Simulation summary

Compound & Space group & System & Method & γ$_{surf}$ [J/m^2] \\
\hline
C$_4$H$_4$BrCsN$_2$O$_3$ (0 0 1) & P2$_1$/c & outermost layer H, subsurface O & r²SCAN+rVV10 & 0.3 \\
Ga$_2$Co$_5$Sm$_2$ (0001) & R$\bar{3}$m & outermost layer a half-occupied layer of Co, subsurface Sm & DFT-r2SCAN & 1.4 \\